optPBE-vdW run on Hf4BN2 (space group Cmcm), neutral Hf vacancy (next to 2 B and 3 N), 42-atom cell finished: density of states within about 0.4 eV of the Fermi level = 0.428 states/eV per atom
r2SCAN meta-GGA run on Ge2PdRhSr (space group I-4m2), neutral Sr-site vacancy (VSr), 25-atom cell finished: density of states within about 0.4 eV of the Fermi level = 0.553 states/eV per atom
DFT (PBEsol) run on AuAg5 (space group Pm) finished: density of states within about 0.4 eV of the Fermi level = 0.295 states/eV per atom
DFT-LDA run on B2NRh2Sr (space group I4/mmm), neutral B on the N site (BN), 30-atom cell finished: density of states within about 0.4 eV of the Fermi level = 0.339 states/eV per atom
r²SCAN+rVV10 run on manganese aluminum (MnAl) (space group Pm-3m), Mn-site Pt (PtMn), 25% Pt finished: density of states within about 0.4 eV of the Fermi level = 0.432 states/eV per atom, spin polarisation near the Fermi level = -29.35 %, net spin moment of the cell = 9.637 μB, largest spin moment on one atom = 3.411 μB
r2SCAN meta-GGA run on Ba2CuO3 (space group Immm), Ba-site La (LaBa), 1 in 10 (remark: doubtful: the average over energy may be far from the value at the Fermi level itself, and can even change the other way) finished: density of states within about 0.4 eV of the Fermi level = 0.159 states/eV per atom
HSEsol run on HgIn4SeTe2 (space group P2/m), neutral In-site vacancy (VIn) (next to 1 Hg, 2 Se and 3 Te), 32-atom cell finished: density of states within about 0.4 eV of the Fermi level = 0.313 states/eV per atom
HSE06+D3(BJ) run on HfSe8TaZr2 (space group C2/m), neutral Se-site vacancy (VSe) (site 1 of 4), 24-atom cell finished: density of states within about 0.4 eV of the Fermi level = 0.211 states/eV per atom
HSE06 hybrid DFT run on K3O4Pt2 (space group Cmcm), neutral Pt-site vacancy (VPt) (site 1 of 2), 36-atom cell (remark: doubtful: the average over energy may be far from the value at the Fermi level itself, and can even change the other way) finished: density of states within about 0.4 eV of the Fermi level = 0.217 states/eV per atom
r²SCAN+D3(BJ)-ATM run on Nb3Si4Ti3 (space group Amm2) finished: density of states within about 0.4 eV of the Fermi level = 0.367 states/eV per atom
DFT (PBEsol) run on h-Al2Ti, Al-site Mo (MoAl) (site 1 of 3), 1 in 24 finished: density of states within about 0.4 eV of the Fermi level = 0.535 states/eV per atom
r2SCAN meta-GGA run on Cr2GaSe4 (space group Fd-3m), neutral Se on the Ga site (SeGa), 28-atom cell finished: density of states within about 0.4 eV of the Fermi level = 0.295 states/eV per atom, spin polarisation near the Fermi level = 45.10 %, net spin moment of the cell = 24.56 μB, largest spin moment on one atom = 3.239 μB
r2SCAN meta-GGA run on ordered AlIn1.5Ga0.5NAs2 (space group Cm) finished: density of states within about 0.4 eV of the Fermi level = 0.169 states/eV per atom
DFT (PBEsol) run on Au3CuGa4Sr2 (space group C222) finished: density of states within about 0.4 eV of the Fermi level = 0.454 states/eV per atom
TM run on LaYNi4Ga2 (space group P-6m2) finished: density of states within about 0.4 eV of the Fermi level = 0.667 states/eV per atom
DFT (PBEsol) run on Pd8Te7Cl (space group P-3m1), far pair finished: density of states within about 0.4 eV of the Fermi level = 0.526 states/eV per atom
r2SCAN meta-GGA run on Au4Ca3Sn (space group R-3m), Au-site Pt (PtAu) (14-fold site), 1 in 16 finished: density of states within about 0.4 eV of the Fermi level = 0.376 states/eV per atom
DFT (PBEsol) run on Al3MoN6W2 (space group P3m1), neutral N-site vacancy (VN) (site 4 of 6), 48-atom cell finished: density of states within about 0.4 eV of the Fermi level = 0.344 states/eV per atom, largest spin moment on one atom = 0.000 μB
HSE06 hybrid DFT run on Ba2Mg4Sn3Ge (space group C222), Ag substituting for Mg (site 3 of 3), 1 in 12 finished: density of states within about 0.4 eV of the Fermi level = 0.256 states/eV per atom
HSE06 hybrid DFT run on AlHfPtRh (space group I-4m2) finished: density of states within about 0.4 eV of the Fermi level = 0.154 states/eV per atom
rMS-RPBEl run on Ge8IrPd4Pt (space group P-1) finished: density of states within about 0.4 eV of the Fermi level = 0.316 states/eV per atom
DFT-LDA run on half-Heusler MgNiSb (space group F-43m) finished: density of states within about 0.4 eV of the Fermi level = 0.450 states/eV per atom
AM05 run on A15 PdV3 (space group Pm-3n), Pd-site Ag (Ag_Pd), 1 in 8 finished: density of states within about 0.4 eV of the Fermi level = 1.364 states/eV per atom
r²SCAN+SOC run on Cd6Ru (space group Fm-3m) finished: density of states within about 0.4 eV of the Fermi level = 0.410 states/eV per atom